Computed values

When Sc(MeCp)3 adsorbed on Al/Sc-terminated Al3Sc(111) precovered with 6.9 CH3 per nm² (supercell area of 2.03 nm²) is calculated with rev-vdW-DF2, the net Bader charge of the adsorbate is -0.01 e, the ΔWF on adsorption is -0.08 eV and the largest harmonic frequency of the adsorbed species is 3157 cm-1.
When the gas-phase ligand exchange Cu(P(CH3)3)(acac) + Zn(C2H5)2 → Cu(P(CH3)3)(C2H5) + Zn(C2H5)(acac) (acac: acetylacetonate) is calculated with r²SCAN-D4//ωB97X-D3(BJ) (remark: not checked against measurements), the reaction enthalpy ΔHr (298 K) is 10.3 kJ/mol.
We ran HSE06 on r²SCAN geometries on an O atom (bonded to 1 In, 1 Ga and 2 Zn; 3.68 Å from the defect) at an O vacancy holding two H (charge +2; as one H on metal and a hydroxyl; the missing O was bonded to 1 Ga and 2 Zn; nearest metals Ga at 1.9 Å, Zn at 2.0 Å, Zn at 2.5 Å, Ga at 3.3 Å and Zn at 3.4 Å) in amorphous multicomponent oxide with In, Ga and Zn cations in a mole ratio of 1:1:2 (remark: such values missed their lab check; a learned potential made the glass) and found that its electric quadrupole coupling constant C_Q of the O-17 nucleus is 2.24 MHz.
When the ligand transfer F* + B(CH3)3 → CH3* + BF(CH3)2, which hands CH3 to a top Al atom (originally bonded to 6 F) on (01-12) surface of α-AlF3 at its hexacoordinate site (1.92 nm² supercell) is calculated with rev-vdW-DF2//r²SCAN+rVV10 (remark: r2SCAN+rVV10 missed its lab check on barriers; a higher saddle may lie on the way; a more strongly bound state lies off this path; the saddle may be that of another motion), the overall activation energy with desorption included, taken as the largest climb from any state to a later one is 1.10 eV.
We ran G0W0@ωB97X-D3(BJ)//ωB97X-D3(BJ) on gaseous Pd(OH)(dmap) (name: (1-dimethylamino-2-propoxo)(hydroxo)palladium) (remark: not checked against measurements) and found that its binding energy of occupied level 13, counted from the highest, with levels of like energy grouped is 14.5 eV, its binding energy of occupied level 14, counted from the highest, with levels of like energy grouped is 15.0 eV, its binding energy of occupied level 15, counted from the highest, with levels of like energy grouped is 15.0 eV, its binding energy of occupied level 16, counted from the highest, with levels of like energy grouped is 15.7 eV, its binding energy of occupied level 17, counted from the highest, with levels of like energy grouped is 16.5 eV and its binding energy of occupied level 18, counted from the highest, with levels of like energy grouped is 17.1 eV.
When low-density a-InGaZnO4 (4.75 g/cm³) with interstitial O (at a site where it rests at charge 0 as a peroxide ion, with O bonded to Ga at 1.90 Å, In at 2.28 Å, and O bonded to Zn at 2.15 Å, In at 2.25 Å, In at 2.26 Å) is calculated with HISS (remark: a learned potential made the glass; not checked against measurements, and a related check on crystals missed; a single hole may be bound too weakly; one site in one model; includes a lasting rearrangement of the glass; a lower form of another sort isn't counted), the effective electron–electron correlation energy U is -1.43 eV.
We ran HSE06 on Gd,Ti-codoped polar orthorhombic (Pca2_1) Hf0.5Zr0.5O2 with Gd on 6.25% and Ti on 3.12% of the cation sites and compensating vacancies on 1.56% of the O sites (cell and ions relaxed to zero stress, single Zr15Hf14Gd2TiO63 SQS cell, single-domain state, 1 along the long axis, 3 along P measured from the fluorite phase) (remark: not checked against measurements) and found that its elastic stiffness C11 is 258 GPa, its elastic stiffness C22 is 372 GPa, its elastic stiffness C33 is 376 GPa, its elastic stiffness C23 is 110 GPa, its elastic stiffness C13 is 64 GPa and its elastic stiffness C12 is 93 GPa.
When the reaction Ru(CH2CHCHCH2)(PhEt)* → Ru(CH2CHCHCH)(PhEt)* + H* on Ru(0001) precovered with 7.5 CO per nm² (1.59 nm² cell, PhEt: ethylbenzene) is calculated with harmonic transition-state theory on r²SCAN+rVV10//rev-vdW-DF2 (remark: the same calculation in rev-vdW-DF2 missed its lab check on clean surfaces' barriers; may be too fast, as any rise to the separated fragments isn't counted), the log₁₀ of the reaction probability per gas-surface collision at 300 °C, without blocking by the layer is 0.0.
When an ordered monolayer of the thiol C12H10S (R-SH → RS* + H*, R = biphenyl-4-yl, H* on a surface anion) on bare (10-10) surface of GaN (2.43 molecules per square nanometre, with 2 in the computational cell) is calculated with rev-vdW-DF2 (remark: this kind of calculation missed its lab check; such tilts were far too large), the average chain tilt angle with respect to the surface normal is 58.5 degrees.
When Cl on As's site in Al8SbAs7 in F-43m (an ordered alloy, on the 24g site with 4 Al neighbours at a mean 2.47 Å, with the pure elements as reservoirs) is calculated with HSE06 (remark: not checked against measurements), the formation energy (EF = Eg/2) is 1.00 eV, the most stable charge state with the Fermi level at midgap is 2 e, the energy of formation for net charge +2 with the electron chemical potential at the VBM is -0.66 eV and the energy of formation for net charge 0 with the electron chemical potential at the VBM is 1.17 eV.
When the recoil ejection of TiCl from the surface of TiN(100) with 3 Cl substituted for each N at 2.8 per nm², from the bare surface (kick along the outward surface normal applied to TiCl as a unit, bridging ligands included, 1 Ti-N, 3 Ti-Cl and 1 Cl-Ti surface bonds, Ti 0.48 Å beneath the topmost atom, 0.71 nm² supercell, T = 0 K) is calculated with r²SCAN+rVV10 on r²SCAN geometries (remark: not checked against measurements), the energy to remove a neutral TiCl fragment to infinity without any relaxation is 8.19 eV.
When a w-GaN(0001) capacitor (V(110) electrodes, shorted, V = 0) (8 cation planes thick, bcc V strained to fit the film, single domain, at the interface that the polarization points away from) is calculated with r²SCAN+rVV10 (remark: not checked against measurements; an interface reacted), the film–electrode spacing, measured from the outermost cations to the first electrode plane is 2.29 Å, the first-layer buckling of the electrode is 0.51 Å, the Bader charge per unit area of the electrode half nearer the interface is 12.87 e/nm², the mean QTAIM charge of the outermost N atoms in the film is -1.63 e and the height of the film's outermost N atom relative to its last cation plane is 3.35 Å.
We ran PBEsol + non-self-consistent spin-orbit coupling on rescaled r²SCAN geometries on a free-standing 0.36 nm thick (101) film of Ru2Al3 in I4/mmm (6 atomic layers, both faces Al-terminated and cut 0.58 Å above the next Al layer, 300 K, current along [010]) (remark: not checked against measurements; partly reconstructed from the ideal cut) and found that its ballistic conductance per unit width for a Fermi level shift of -0.2 eV is 3.52 G₀/nm, its ballistic conductance per unit width for a Fermi level shift of -0.1 eV is 3.33 G₀/nm, its ballistic conductance per unit width for a Fermi level shift of +0.1 eV is 2.74 G₀/nm and its ballistic conductance per unit width for a Fermi level shift of +0.2 eV is 2.63 G₀/nm.
When an O atom (bonded to 1 In and 2 Ga; 3.45 Å from the defect) at an O vacancy (charge +2; the missing O was bonded to 2 In, 1 Ga and 1 Zn; nearest metals Zn at 2.3 Å, In at 2.5 Å, In at 2.7 Å, Ga at 2.9 Å and In at 3.1 Å) in amorphous multicomponent oxide with In, Ga and Zn cations in a mole ratio of 3:1:1 is calculated with HSE06 on r²SCAN geometries (remark: such values missed their lab check; a learned potential made the glass), the electric quadrupole coupling constant C_Q of the O-17 nucleus is 5.73 MHz.
We ran PBEsol with a finer k-mesh on r²SCAN+rVV10 geometries on an MFM capacitor at 0 V (ferroelectric: tetragonal P4mm PbZr0.5Ti0.5O3 (001), both electrodes: V (001)) (17 cation planes thick, ending in PbO, ordered alloy, bcc V strained to fit the film, single domain) (remark: the same calculation in r2SCAN+rVV10 missed its lab check; the electrode is strained by up to 5.3%; an interface reacted; includes any change in the interface's bonding) and found that its change in electron barrier height on polarisation reversal (pointing away from the electrode minus towards it) is 0.32 eV.
When an O atom (bonded to 2 Ga and 1 Zn at 1.84 to 2.08 Å) in amorphous gallium zinc oxide with an atomic Ga:Zn ratio of 5:1 (pristine, quenched model 8) is calculated with r²SCAN with semicore states (remark: such values missed their lab check; a learned potential made the glass), the electric quadrupole coupling constant C_Q of the O-17 nucleus is 5.34 MHz.
When the gas-phase dissociation MnCp(CO)2(PH3) → MnCp(CO)(PH3) + CO is calculated with r²SCAN-D4//ωB97X-D3(BJ) (remark: not checked against measurements; the double hybrid and the other functionals disagree; a ground state's spin is unsure), the bond dissociation energy D_0 is 2.38 eV.
We ran r²SCAN ΔSCF on r²SCAN+rVV10 geometries on a C atom (in CF2; bonded to 2 F, and to C and Si of the surface) of reacted CF2 (turned into C2H3F2 (with CH3 from the slab, on Si)) on CH3-terminated Si(111) (one CH3 per surface Si atom) (θ = 0.87 nm⁻²) (remark: not checked against measurements; other products may be lower) and found that its C 1s core-level shift with respect to C bound to 2 F atoms in gaseous CF2 is -5.71 eV, its C 1s BE shift, initial-state part (reference: C bonded to 2 F in gas-phase CF2) is -1.75 eV and its electronic relaxation part of the carbon 1s XPS shift, referenced to C attached to 2 F in CF2 vapour is -3.96 eV.
When a surface Rh atom (bonded to 9 Rh, and to C and Cr of the adsorbate; level with the adsorbate-free surface's top heavy atom; one of 3 alike) beside reacted Cr(CO)6 (split into C4CrO4 (on Rh) and 2 × CO (on Rh)) on bare Rh(111) (coverage 1.01 per nm²) is calculated with r²SCAN+rVV10 (remark: other products may be lower), the minimum Rh–Rh bond length is 2.61 Å, the length of the longest rhodium–rhodium bond is 2.90 Å, the rhodium–carbon bond distance to the adsorbate is 2.08 Å and the rhodium–chromium bond distance to the adsorbate is 2.43 Å.
When F_ad on the Si-terminated tetragonal WSi2(112) slab already carrying Si adatoms at an areal density of 14.5 nm⁻² (supercell area of 1.24 nm²) is calculated with rev-vdW-DF2 (remark: this method missed its lab check on clean surfaces; the surface itself rearranges; the search may have missed a lower arrangement of the layer), the adsorption energy ΔE_ads (exothermic negative) is -5.62 eV and the ΔΔE_ads vs. clean surface (positive = weaker binding) is 0.04 eV.
We ran r²SCAN+rVV10//rev-vdW-DF2 on atomic hydrogen adsorbed on molybdenum (321) with C6H6 preadsorbed at 1.2 per nm² (supercell area of 1.67 nm²) (remark: the same calculation in rev-vdW-DF2 missed its lab check on clean surfaces) and found that its ΔE_form, H2(g) reference is -0.94 eV.
We ran r²SCAN+rVV10 on the reaction Zn* + 2 F* + 2 HBr(g) → ZnBr2(g) + 2 HF(g) at the added Zn atom (originally bonded to 5 F) on ZnF2 (110) with one ZnF2 unit added (1.65 nm² supercell) (remark: this method missed its lab check on which materials etch) and found that its overall energy of reaction per atom etched is 0.91 eV.
When HF-mediated Al–N bond scission in the AlN model cluster Al(OH)F(H2O)-NHAl(OH)2(H2O) in water (microsolvated by 3 extra waters, 1 mol/L etchant, metal binds the entering ligand first) is calculated with r²SCAN-D4/SMD//B3LYP-D4 (remark: this method missed its lab check; the metal has fewer neighbors than in many solids, so may react far more easily than its film; the metal may hold too few waters; ωB97M-V's barriers on metals are below measured ones; forms with a further bridge, which can be much lower, were left out), the Gibbs free energy barrier at 25 °C (largest rise from the reactants or any preceding minimum) is 50.2 kJ/mol and the log10(k_Eyring/s⁻¹) per bond at 25 °C with 1 mol/L etchant is 4.0.
When the aqueous cleavage of the Y-O bond of YCl2(H2O)-OY(OH)2(H2O) (a cluster model of Y2O3) by H3PO4 (3 further explicit waters, etchant at 1 mol/L, a path on which the metal first binds the new group) is calculated with ωB97M-V/SMD//B3LYP-D4 (remark: this method missed its lab check; includes the metal's uptake of water; the metal may hold too few waters; forms with a further bridge, which can be much lower, were left out), the ΔEel of INT3 relative to the separated reactants, bond intact and a new non-water group on the metal is -235.1 kJ/mol and the relative electronic energy of TS4 (Y–O bond breaking, separated reactants set to zero) is -227.6 kJ/mol.